With HISS, we obtain for Cd on Hf's site in monoclinic HfO2 (space group P21/c) (net spin 2 μB at charge +2 and 1 μB at charge +1) (remark: the same atoms are lower as another defect; the host itself traps this carrier about as well; this method missed its lab check) a transition level above valence band (+2/+1) of 0.79 eV and a transition level below conduction band (+2/+1) of 5.79 eV.